First-principles data

Crystal, System, Method, Remark, Result
amorphous SiO2 with 4.1 OH per nm², "etch step (*O)3Si(OH) + H2O(g) → (*O)2Si(OH)2 + *OH (H2O breaking the Si-O back bond, with a neighbouring group of the surface as the proton's relay), at the Si that starts bonded to O at 1.59, O at 1.62, O at 1.64 and O at 1.65 Å, whose 1.65 Å bond breaks, 1.45 nm² cell", HSE06-D3(BJ)//r²SCAN+rVV10 with a ωB97M-V cluster correction, "not checked against measurements; one patch of a glass that a learned potential made; one site of one small amorphous model; the surface is metastable, as it has a lower form", reactant adsorption energy (negative if bound) -0.64 eV; energy change on forming the product from the separated reactants -0.70 eV
"bare Si(100), with buckled dimers (p(2×2))", "reaction SiCl4 → SiCl3* + Cl* (dissociative adsorption), simulation box cross-sectional area: 1.18 nm2", r²SCAN+rVV10, not checked against measurements, "reactant adsorption energy (negative if bound) -0.44 eV; E(product) − E(separated reactants) -2.29 eV; reaction energy (from the separated reactants to the product, at the best site found) -2.61 eV"
"Si0.5Ge0.5(100)-(2×1), with one H on each dimer atom", "etch step (*Ge)GeF3 + HF(g) → *GeH + GeF4(g) (HF breaking the last Ge-Ge back bond; once the site has reacted with 2 HF), 1.22 nm² cell", r²SCAN+rVV10, not checked against measurements; one random arrangement of the alloy, "adsorption energy before reaction (negative if bound) -0.44 eV; net reaction energy including product desorption, relative to the separated reactants 0.39 eV; energy of the adsorbed product state with respect to the separated reactants 0.04 eV; desorption energy (E_des) of the gas-phase product 0.35 eV"
otherwise Cl-covered Ge(001)-2×1, "reaction SiHCl3(g) → SiHCl2* + Cl* (dissociative adsorption) at the two atoms of one dimer (bare Ge and bare Ge), 2.56 nm² cell", rev-vdW-DF2//r²SCAN+rVV10, not checked against measurements, adsorption energy before reaction (negative if bound) -0.62 eV; E(product) − E(separated reactants) -0.96 eV